DFT results

| Formula | Symmetry | System | Theory | Remark | Substitutional energy [eV] |
|---|---|---|---|---|---|
| trigonal Zr3Hf3C4N2 | P-3m1 | boron substitutional on nitrogen, 1 in 6 | PBEsol | - | 3.0 |
| D024 TiPt3 | P63/mmc | Cd substituting for Pt (site 1 of 2), 1 in 24 | r2SCAN+SOC | - | 1.2 |
| Li2NbO3 | C2/m | Sb substituting for Nb, 1 in 6 | optB88-vdW | doubtful: it includes the strain energy of another functional's geometry | 5.0 |
| tetragonal SnIn2ZnAs4 | I-42m | tellurium substitutional on arsenic, 1 in 16 | r2SCAN+D3(BJ)+SOC | doubtful | 0.6 |
| rhombohedral VNb2Hf2C5 | R-3m | molybdenum substitutional on niobium, 1 in 8 | r2SCAN | - | 1.4 |
| Mg2AuAg | Fm-3m | Li substituting for Mg, 1 in 16 | SevenNet-l3i5 (machine-learned potential) | - | 0.0 |
| WSTe | - | antimony substitutional on tellurium in a sheet, 1 in 12 | PBEsol | - | 1.3 |
| monoclinic TaSiC2 | Cm | germanium substitutional on silicon (site 1 of 2), 1 in 12 | r2SCAN | - | 1.5 |
| Pd2AsTe | P21/c | Sb substituting for As, 1 in 8 | BEEF-vdW | doubtful: it includes the strain energy of another functional's geometry | -0.2 |
| orthorhombic Al4GaAu3La2 | C222 | barium substitutional on lanthanum, 1 in 6 | r2SCAN | - | 1.2 |
| ZrFe4Au | F-43m | Mn substituting for Fe, 1 in 16 | OFR2 | doubtful: it includes the strain energy of another functional's geometry | 0.2 |
| cubic InRuBa2O6 | Fm-3m | cadmium substitutional on indium, 1 in 4 | r2SCAN+rVV10 | not the ground state | 2.3 |
| tetragonal Pd4LaGe2 | P42/mnm | aluminum substitutional on germanium, 1 in 8 | PBEsol | - | -0.1 |
| orthorhombic HgAg2SiS4 | Pmn21 | zinc substitutional on mercury, 1 in 4 | r2SCAN+D3(BJ)-ATM | - | -1.4 |
| monoclinic Ga3In2P3As2 | Cm | magnesium substitutional on gallium (site 2 of 3), 1 in 9 | r2SCAN | doubtful | 0.1 |
| Ga3PAsSb | P3m1 | Se substituting for P (site 1 of 2), 1 in 8 | PET-OMat-S (machine-learned potential) | - | -0.1 |
| orthorhombic Al3P2As | Cmc21 | lead substitutional on aluminum (site 2 of 3), 1 in 36 | r2SCAN+rVV10 | - | 2.6 |
| trigonal Zn2Cu2Mg3P4 | P-3m1 | gold substitutional on zinc, 1 in 8 | r2SCAN+SOC | doubtful: it includes the strain energy of another functional's geometry | 0.5 |
| Cu2CdSiS4 | Pmn21 | As substituting for Cu, 1 in 8 | PBEsol | - | 2.6 |
| monoclinic Ga8Ag3Y3 | C2/m | lanthanum substitutional on yttrium (17-fold site), 1 in 6 | r2SCAN+SOC | doubtful: it includes the strain energy of another functional's geometry | 0.0 |
| antiferrodistortive STO | - | lutetium substitutional on titanium, 1 in 8 | PBEsol | - | 2.5 |
| orthorhombic ordered In0.5Ga0.5Sb | Pmn21 | mercury substitutional on indium (site 2 of 2), 1 in 8 | OFR2 | doubtful: it includes the strain energy of another functional's geometry | 0.8 |
| orthorhombic SnPb4Se2Te3 | Fmm2 | antimony substitutional on lead (site 3 of 4), 1 in 12 | LDA | doubtful | 1.3 |
| monoclinic niobium tetratelluride (NbTe4) | C2/c | rhodium substitutional on niobium, 1 in 6 | MS0 | doubtful: it includes the strain energy of another functional's geometry | 2.2 |
| Hf3Zn3N | Fd-3m | Ta substituting for Hf, 1 in 12 | vdW-DF | doubtful: it includes the strain energy of another functional's geometry | 0.6 |
| orthorhombic lithium thiophosphate (Li3PS4) | Pmn21 | nitrogen substitutional on sulfur (site 2 of 3), 1 in 16 | r2SCAN+D3(BJ)-ATM | - | 2.3 |
| monoclinic GaRu2B | C2/c | platinum substitutional on ruthenium, 1 in 12 | rev-vdW-DF2 | doubtful: it includes the strain energy of another functional's geometry | 0.2 |
| orthorhombic Lu2S2Te | Immm | phosphorus substitutional on sulfur, 1 in 10 | PBEsol | - | 2.9 |
| AgCu5P | P4/mmm | O substituting for P, 1 in 4 | r2SCAN+D3(BJ)-ATM | - | 0.3 |
| monoclinic Ga7N3P4 | Cm | lead substitutional on gallium (site 4 of 7), 1 in 21 | PET-OMat-S (machine-learned potential) | - | 2.6 |
| monoclinic Y4Se3O2 | C2/m | tellurium substitutional on selenium (6-fold site), 1 in 9 | HSE06 | - | 1.5 |
| cubic zirconium carbide | - | cadmium substitutional on zirconium, 1 in 16 | LDA | doubtful: it includes the strain energy of another functional's geometry | 7.1 |